DFT results

the aqueous conversion of [Cu(C2HO4)(H2O)2] (roughly seesaw, singlet, ligand bound by 2 carboxyl O, protonated at carboxyl O) to [Cu(C2HO4)(H2O)] (T-shaped, singlet, ligand bound by 2 carboxyl O, protonated at carboxyl O), balanced by liquid water; ligand, in any protonation state: oxalate by ωB97M-V/SMD//B3LYP-D4 with no outer waters (remark: not checked against measurements) → standard Gibbs energy change (ΔG°, 25 °C) -3.2 kJ/mol
product complex for the gas-phase silylation reaction Ni(CH2CHCH2)2 + Si2H6 → Ni(CH2CHCH2)(SiH3) + SiH3CH2CHCH2, 2S+1 = 1 by PBE0-D3(BJ)//ωB97X-D3(BJ) (remark: not checked against measurements) → relative enthalpy ΔH at 298 K (isolated reactants taken as zero) -56.5 kJ/mol
alpha-quartz SiO2 [P3221], S on O's site next to a vacancy of O, net spin 1 μB at charge +1 and 0 μB at charge 0, in a metastable form at charge 0 by DD-r2SCAN (remark: one charge is never the lowest (negative U)) → mass-weighted displacement ΔQ between charge states +1 and 0 2.66 amu^½ Å, largest atom displacement on changing charge state, +1/0 0.38 Å
a-In2O3, In atom (bonded to 5 O at 2.05 to 2.23 Å), quenched structure 2, no defects by LAK on r2SCAN geometries (remark: such values missed their lab check, which had only other elements; a learned potential made the glass) → C_Q (e²qQ/h) of ¹¹⁵In -140 MHz
amorphous Al2O3 with 7.2 OH per 100 Å² of surface, reaction O-H* + PCl3 → O-PCl2* + HCl, 1.11 nm² periodic slab model by ωB97M-V//r2SCAN+rVV10 (remark: r2SCAN+rVV10 missed its lab check on barriers; a lower path may exist; includes a surface proton's move; one patch of a glass that a learned potential made; other bonds change too; the slab has a lower form) → energy barrier with respect to the adsorbed state 0.89 eV
m-HfO2, defect pair of a silicon-for-hafnium substitution and a nitrogen-for-oxygen substitution, net charge -1, at the O lattice position having 4 Hf atoms 2.14 to 2.25 Å away by DFT-r2SCAN → QTAIM charge of a single Hf atom 2.7 Å away from the defect centre 2.63 e, QTAIM charge of a single Hf atom 2.8 Å away from the defect centre 2.63 e, ⟨q_Bader⟩ over 2 O atoms at 3.1 Å from the defect centre -1.33 e, QTAIM charge of a single O atom 3.4 Å away from the defect centre -1.36 e, QTAIM charge of a single Hf atom 3.5 Å away from the defect centre 2.62 e, QTAIM charge of a single O atom 3.6 Å away from the defect centre -1.28 e
fluorinated monoclinic-phase ZrO2(001), 7.5 bridging F per nm², after adsorbing 0.9 HF per nm², in-plane supercell area: 1.07 nm2 by r2SCAN+rVV10 (remark: from a provisional projection) → ⟨ICOHP⟩ of intact O–Zr back bonds, before modification, surface O sites taking up 1 added H -6.78 eV, mean ICOHP of the intact O–Zr back bonds after modification, for surface O bonded to 1 added H -4.29 eV
Al7BN8 [Cm], Zn on B's site, an ordered alloy, with the pure elements as reservoirs by DFT-HSE06 (remark: not checked against measurements) → ΔHf (EF = E_VBM + Eg/2) 0.08 eV, favored charge state for the Fermi level at the gap center -1 e, E_f(q = 0, EF = E_VBM) 2.05 eV, E_f(q = -1, EF = E_VBM) 2.61 eV
amorphous In-Ga-Zn-O (In:Ga:Zn = 4:2:3), Zn atom (with a share of the trapped electrons; neighbours O at 1.93, 2.00 and 2.08 Å; nearest metal In at 2.52 Å; 1.8 Å from the defect) at an O vacancy holding one H (charge -1; as H on metal; the missing O was bonded to 1 In, 1 Ga and 1 Zn; nearest metals Zn at 1.8 Å, In at 1.8 Å, In at 2.8 Å, In at 2.9 Å and Ga at 3.1 Å) by DFT-r2SCAN (remark: a learned potential made the glass; metals trap two of the electrons, and in HSE06 such forms are almost never as stable as charge +1) → change in s-orbital occupation in the atomic sphere relative to the same atom in the defect-free structure 0.05
fluorinated wurtzite ZnO(10-10), with 11.9 F per nm², surface F atom (bonded to 3 Zn; 3.2 Å below the adsorbate-free surface's top heavy atom) beside reacted HCOOH (split into CHO2 (on Zn) and H (on O)), surface concentration Γ = 0.75 nm⁻² by r2SCAN+rVV10 (remark: the surface is metastable, as it has a lower form; other products may be lower) → smallest bond length d(F–Zn) 1.96 Å, longest F-Zn bond distance 2.14 Å
the gas-phase dissociative ionization e⁻ + GeH3(NiPr2) → GeH3 + NiPr2⁺ (rearranged) + 2 e⁻ by r2SCAN-D4//ωB97X-D3(BJ) (remark: not checked against measurements) → thermochemical onset at 0 K 7.88 eV
decomposition of adsorbed CH3C(CH)CH2 to adsorbed CH3CCH and adsorbed CH2 on the Cu(111) surface by non-spin-polarized r2SCAN+rVV10//rev-vdW-DF2 in VASP (remark: the same calculation in rev-vdW-DF2 missed its lab check; these minima needn't be the lowest) → forward reaction barrier relative to the local minimum directly before the TS 1.522 eV, reverse barrier height measured from the first local minimum past the saddle point 0.242 eV